DFT results

At the harmonic transition-state theory on optB88-vdW//rev-vdW-DF2 level, the surface reaction CH3NH2* → CH3NH* + H* on the Si-terminated MnP-type RhSi(011) surface (axes b < a < c) (remark: the same calculation in rev-vdW-DF2 missed its lab check on barriers) shows a log10 of the rate constant of the forward reaction in s⁻¹ at 200 °C of 6.0, a log10 of the rate constant of the forward reaction in s⁻¹ at 300 °C of 7.2, a log10 of the rate constant of the forward reaction in s⁻¹ at 400 °C of 8.1, a common logarithm of the rate constant of the back reaction in s⁻¹ per site, at 300 °C and unit coverages of 5.4 and a log10 of the reactive sticking coefficient at 300 °C of 0.0.
According to harmonic transition-state theory on rev-vdW-DF2, the dissociation of adsorbed CHC into adsorbed C2 and H on the Al/Ni-terminated NiAl(110) surface (remark: this method missed its lab check on barriers) has a log10 of the rate constant of the forward reaction in s⁻¹ at 200 °C of 0.7, a log10 of the rate constant of the forward reaction in s⁻¹ at 300 °C of 2.9, a log10 of the rate constant of the forward reaction in s⁻¹ at 400 °C of 4.4 and a common logarithm of the rate constant of the back reaction in s⁻¹ per site, at 300 °C and unit coverages of 4.6.
At the harmonic transition-state theory on optB88-vdW//rev-vdW-DF2 level, the reaction Ir(Me-amd)* + O* → Ir* + CH3NC(CH3)(O)NCH3* on Ir(111) (Me-amd: N,N'-dimethylacetamidinate) (remark: the same calculation in rev-vdW-DF2 missed its lab check on barriers; the saddle is only one stage's, and another may be higher; DFT didn't follow the whole path) shows a log10 k_fwd (s⁻¹ per site, unit coverages) at 200 °C of -6.0, a log10 k_fwd (s⁻¹ per site, unit coverages) at 300 °C of -3.1, a log10 k_fwd (s⁻¹ per site, unit coverages) at 400 °C of -1.1 and a common logarithm of the rate constant of the back reaction in s⁻¹ per site, at 300 °C and unit coverages of 9.1.
According to harmonic transition-state theory on rev-vdW-DF2, the reaction MoO2(acac)2* → MoO(acac)2* + O* on Mo(321) (acac: acetylacetonate) (remark: this method missed its lab check on barriers; the barrier may be far too high, as the path may not begin at the reactant's lowest pose) has a log10 of the rate constant of the forward reaction in s⁻¹ at 200 °C of -2.9, a log10 of the rate constant of the forward reaction in s⁻¹ at 300 °C of -0.1, a log10 of the rate constant of the forward reaction in s⁻¹ at 400 °C of 1.8, a common logarithm of the rate constant of the back reaction in s⁻¹ per site, at 300 °C and unit coverages of -15.1 and a log10 of the reactive sticking coefficient at 300 °C of 0.0.